Computed values

Compound, Symmetry, System, Method, Remark, Result
FeLa2LiO6, #148, "P(Li), 1 in 4", vdW-DF, not the ground state, total spin moment per cell 14 μ_B; maximum site-projected spin moment 2.999 μ_B
half-Heusler PtTiGe, #216, "Fe(Ti), 1 in 8", r2SCAN+rVV10, -, total spin moment per cell 4 μ_B; maximum site-projected spin moment 3.532 μ_B
CrPt6Au, P4/mmm, "Ga substituting for Au, 1 in 4", DFT (r2SCAN), doubtful, total spin moment per cell 10.83 μ_B
AuNi4La, #187, "neutral Vac(Ni) (8-fold site), 36-atom cell", DFT-PBEsol, doubtful, total spin moment per cell 4.387 μ_B